{"formula": "Ag in place of one Co atom 1.9 Å below the ferromagnetic Co(0001) surface", "xc": "rev-vdW-DF2", "height h of Ag above the top atoms of the bare surface [Å]": -1.93, "deviation of the silver atom from the regular lattice position [Å]": 0.02, "d_min(Ag–Co) [Å]": 2.53, "net Bader charge of Ag [e]": -0.27, "change in the slab's magnetic moment [μB]": -1.6, "maximum host-atom displacement [Å]": 0.15}
{"formula": "benzene adsorbed on amorphous SiO2 with 4.1 Si-CH3 per nm²", "case": "molecularly adsorbed at 0.69 per nm²", "xc": "ωB97M-V//r2SCAN+rVV10", "remark": "not checked against measurements; one small patch, and a learned potential made the glass", "adsorbate binding energy E_b (more negative = stronger binding) [eV]": -0.66}
{"formula": "Cl-terminated Si(100)-(2×1) (one Cl per dimer atom)", "case": "surface Si atom (bonded to 3 Si, and to C of the adsorbate; 1.8 Å below the adsorbate-free surface's top heavy atom) beside intact adsorbed 1,3-dimethylimidazol-2-ylidene, adsorption density 0.85 nm⁻²", "xc": "PBEsol ΔSCF on r2SCAN+rVV10 geometries", "remark": "a bond of the surface opens", "Si 2p3/2 binding energy (referenced to the vacuum level of the adsorbate-free surface, calibrated to one measured line) [eV]": 105.62, "Si 2p3/2 CLS relative to the substrate component [eV]": 0.61}
{"formula": "nitrogen vacancy near the Al2O3/Al0.25Ga0.75N(0001) interface", "case": "6.1 Å into the Al0.25Ga0.75N from interface 2, the N face, (000-1), of Al0.25Ga0.75N against Al2O3, total charge +2, reaction: H in the N vacancy → the vacancy + H on a nearby anion", "xc": "DFT-r2SCAN", "remark": "one path at one site in one model; the products have a lower arrangement; only H's modes are counted; not checked against measurements", "ZPE correction to the forward barrier (H) [eV]": 0.007, "ZPE correction to the forward barrier (D) [eV]": 0.005, "ZPE correction to the reverse activation energy (H) [eV]": -0.152, "zero-point energy correction to the reverse barrier for deuterium [eV]": -0.108, "ΔE_ZPE (reaction, H) [eV]": 0.159, "zero-point vibrational energy (ZPVE) correction to the energy of reaction, deuterium case [eV]": 0.112}
{"formula": "intermetallic Al3Sc", "sg": "Pm-3m", "case": "vacancy-mediated migration of Zn, Al sublattice, paired with V_Al, rich limits at the elemental references or the onset of spontaneous vacancy formation, other compounds not considered", "xc": "RPBE on r2SCAN geometries", "remark": "the same calculation in r2SCAN missed its lab check; diffusion in real samples may be far faster", "diffusion activation energy at the equilibrium vacancy concentration under Al-rich conditions [eV]": 2.31, "diffusion activation energy at the equilibrium vacancy concentration under Sc-rich conditions [eV]": 1.73}
{"formula": "adsorbed Mo((CH3)3CN) fragment on the Si-terminated (110) facet of Mo5Si3", "xc": "r2SCAN+rVV10//rev-vdW-DF2", "remark": "the same calculation in rev-vdW-DF2 missed its lab check", "E_f (vs. Mo(s), CH4(g), NH3(g), H2(g)) [eV]": 2.97}
{"formula": "aqueous conversion of [Ca(C6H5O7)(H2O)5]⁻ (dodecahedral, singlet, ligand bound by 1 alcohol OH and 2 carboxyl O, protonated at coordinated alcohol O) to [Ca(C6H5O7)(H2O)3]⁻ (octahedral, singlet, ligand bound by 1 alcohol OH and 2 carboxyl O, protonated at coordinated alcohol O)", "case": "balanced by liquid water; ligand, in any protonation state: citrate", "xc": "r2SCAN-D4/SMD//B3LYP-D4 with no outer waters", "remark": "not checked against measurements", "ΔG° at 25 °C [kJ/mol]": 7.9}
{"formula": "a-Al2O3 (7.2 OH/nm²)", "case": "isopropoxodimethylaluminium adsorbed on a full inhibitor layer of acetylacetone (enol) (bound by Hacac + OH* → C5H7O2* + H2O; 3.6 per nm²), 1.11 nm² periodic slab model", "xc": "r2SCAN+rVV10", "remark": "not checked against measurements; one patch of a glass that a learned potential made; the slab has a lower form", "energy change on adsorption of the intact molecule (negative if bound) [eV]": -1.62}
{"formula": "Sc-doped polar orthorhombic (Pca2_1) HfO2 with Sc on 6.25% of cation sites, compensating vacancies on 1.56% and uncompensated vacancies on 1.56% of the O sites", "case": "zero stress, one Hf30Sc2O62 special quasirandom structure (SQS)", "xc": "DFT-r2SCAN", "remark": "not checked against measurements", "theoretical band gap (counting any defect levels) [eV]": 1.79}
{"formula": "3C-SiC", "sg": "F-43m", "case": "K_{C}, N_defect = 1e20 cm^-3, charge state +3, free-carrier scattering omitted", "xc": "HSE06 (partly with r2SCAN force constants) + T-matrix and Boltzmann transport", "remark": "the same calculation in r2SCAN missed its lab check on dopants that give free carriers; the defect's scattering is probably a little low; may not be converged in the phonon mesh; from a small supercell, whose images affect the defect strongly", "phonon thermal conductivity degradation (T = 300 K) [%]": 62, "increase in thermal resistivity at room temperature [m K/kW]": 3.0}
{"formula": "gas-phase reaction MoCl5(C2H4) → MoCl5 + C2H4", "xc": "CCSD(T)//PBE0-D3(BJ)", "bond dissociation enthalpy at 298 K [kJ/mol]": 22.8}
{"formula": "polar o-phase (Pca21) ZrO2 (101) film with 6 layers of metal ions and vacuum on both sides", "case": "polar c axis, OH⁻ groups added to the positive face and H⁺ ions to the negative face, 1 of each per 37 Å² surface cell", "xc": "r2SCAN+rVV10", "remark": "not checked against measurements; sensitive to the arrangement of H; the k-mesh can miss a band edge", "depth of the bulk conduction band minimum below the vacuum level of the positive polar face [eV]": 1.88, "E_ea relative to the bulk conduction-band edge (negatively polarised face) [eV]": 1.89}
{"formula": "N-for-O substitution with H introduced near the bixbyite In2O3(001)/amorphous Al2O3 heterointerface", "case": "2.5 Å inside the bixbyite In2O3 layer, measured from interface 1", "xc": "DFT-HSE06", "remark": "one site in one model; not checked against measurements", "dissociation energy for release of a free H atom, defect charge q = 0 in both initial and final states [eV]": 4.27, "energy cost of removing the bound H as a free atom with E_F at the conduction band edge of bixbyite-phase In2O3 [eV]": 3.53}
{"formula": "beta-Si3N4", "sg": "P63/m", "case": "N on Si's site, in its lowest form at each charge", "xc": "DFT-HSE06", "remark": "the supercell may bias an open shell's anisotropy; not checked against measurements", "hydrostatic strain-induced shift in formation energy for charge state q = 0 at ΔV/V = -1.5% [meV]": -148, "hydrostatic strain-induced shift in formation energy for charge state q = 0 at ΔV/V = +1.5% [meV]": 134, "E_form(ε_biax = -2%) − E_form(ε_biax = 0), (001) plane, q = 0 [meV]": -578, "E_form(ε_biax = +2%) − E_form(ε_biax = 0), (001) plane, q = 0 [meV]": 486, "formation energy at -1% strain under [100] uniaxial stress relative to the unstrained crystal, charge state 0, energetically most favourable orientation [meV]": -129, "formation energy at +1% strain under [100] uniaxial stress relative to the unstrained crystal, charge state 0, energetically most favourable orientation [meV]": 46}
{"formula": "intermetallic Ni2Al3", "sg": "P-3m1", "case": "ideal stoichiometry", "xc": "RPBE + transition-state theory with r2SCAN vibrations", "remark": "the same calculation in r2SCAN missed its lab check on diffusion in compounds; leaves out a mechanism that could be faster; a lower path may exist", "diffusion activation energy Q in the c direction at 300 °C for net transport of entire formula units (not tracer diffusion) [eV]": 3.45, "base-10 logarithm of the formula-unit diffusion coefficient for net, non-tracer transport parallel to c, in cm²/s, at 100 °C": -46.7, "base-10 logarithm of the formula-unit diffusion coefficient for net, non-tracer transport parallel to c, in cm²/s, at 300 °C": -30.4, "base-10 logarithm of the formula-unit diffusion coefficient for net, non-tracer transport parallel to c, in cm²/s, at 400 °C": -25.9}
{"formula": "SiH⁻ + NSi2H6 dissociation channel of gas-phase SiH(NSi2H6)⁻", "xc": "ωB97M-V//ωB97X-D3(BJ)", "remark": "not checked against measurements", "dissociation energy at 0 K [eV]": 4.26}
{"formula": "gaseous TiCl3(NHtBu)", "case": "name: (tert-butylamido)trichlorotitanium", "xc": "r2SCAN-D4//ωB97X-D3(BJ)", "remark": "not checked against measurements", "vertical ionization potential [eV]": 9.16, "vertical electron affinity (VEA) [eV]": 1.30, "adiabatic EA [eV]": 1.82, "VDE of the anion [eV]": 2.13}
{"formula": "gas-phase reaction TiCp2Me2 + HF → TiCpMe2F + CpH", "xc": "transition-state theory on ωB97M(2)//PBE0-D3(BJ)", "remark": "not checked against measurements; the barrier from the reactants' complex may be much higher", "log10 k_eff (s⁻¹) per molecule at 100 Pa co-reactant pressure and 200 °C": -6.8, "log10 k_eff (s⁻¹) per molecule at 100 Pa co-reactant pressure and 300 °C": -5.0, "log10 k_eff (s⁻¹) per molecule at 100 Pa co-reactant pressure and 400 °C": -3.8}
{"formula": "pristine copper (111) substrate", "case": "Si atom (bonded to 4 H, and to 2 Cu of the surface) of intact adsorbed SiH4, adsorption density 1.14 nm⁻²", "xc": "r2SCAN+rVV10", "minimum Si–H bond length [Å]": 1.49, "longest Si–H bond length [Å]": 1.68, "r(Si_ads–Cu_surf) [Å]": 2.36, "perpendicular height above the outermost heavy atom of the adsorbate-free substrate [Å]": 2.1}
{"formula": "sinoite (Si2N2O)", "case": "Va_{Si}-O_{N} complex, charge-state-specific ground-state geometry", "xc": "DFT-HSE06", "remark": "not checked against measurements", "relaxation volume in charge state -1 with the Fermi level at the valence band maximum [Å3]": -9.6, "defect relaxation volume in charge state -1 at E_F = E_CBM [Å3]": -18.9, "formation energy shift per percent of tensile biaxial (001) strain, q = -1, at E_F = E_V [meV/%]": 6, "strain derivative of the defect formation energy under uniaxial tension along [100], charge state -1, Fermi level at the VBM [meV/%]": -39}
{"formula": "W_Ga-H complex near the a-HfO2/a-InGaZnO4 interface", "case": "depth in a-InGaZnO4 = 2.8 Å, relative to interface 1", "xc": "DFT-HSE06", "remark": "one site in one model; includes a wider rearrangement of the stack; an unsure charge correction; not checked against measurements", "dissociation energy for release of a free H atom, E_F = E_VBM of a-InGaZnO4 [eV]": 6.22, "H binding energy with E_F at midgap of a-InGaZnO4 (free-atom reference, positive = bound) [eV]": 4.91, "binding energy E_b referenced to an isolated H atom, positive for a bound state, for the Fermi level at the conduction band minimum of amorphous InGaZnO4 [eV]": 3.59}
{"formula": "clean β-Ga2O3(010)", "case": "reaction Ga* + 3 Htfac(g) → Ga vacancy holding 3 H + Ga(tfac)3(g) (tfac = trifluoroacetylacetonate) at a top Ga atom (originally bonded to 3 O), in-plane supercell area: 1.37 nm2", "xc": "r2SCAN+rVV10", "remark": "this method missed its lab check on which materials etch; the surface is metastable, as it has a lower form", "overall reaction energy per removed atom [eV]": -4.19}
{"formula": "Mo(110) at a terrace loading of 8.0 F/nm²", "case": "etch step *MoOF2 + *F → MoOF3(g) (the Mo is an adatom, and takes F from the terrace), in-plane supercell area: 1.12 nm2", "xc": "r2SCAN+rVV10", "remark": "not checked against measurements; the open-shell product is less sure", "net reaction energy after product desorption [eV]": 4.17}
{"formula": "amorphous In-Ga-Zn oxide (In:Ga:Zn = 1:4:1)", "case": "O atom (bonded to 1 In and 2 Ga; to 1 In and 3 Ga without the defect; 3.30 Å from the defect) at interstitial H (charge +1; as a hydroxyl; nearest metals Ga at 2.5 Å, Ga at 2.5 Å, Ga at 2.7 Å, Ga at 2.7 Å and Ga at 2.8 Å)", "xc": "DFT-r2SCAN", "remark": "not checked against measurements; a learned potential made the glass; without the cell's charged background, about 0.2 eV higher per unit of positive charge; with the core hole its sign may differ", "initial-state O 1s binding energy relative to the average for oxygen in the defect-free film [eV]": 0.67, "O 1s BE shift (initial state only, same atom, defective minus pristine) [eV]": 0.01}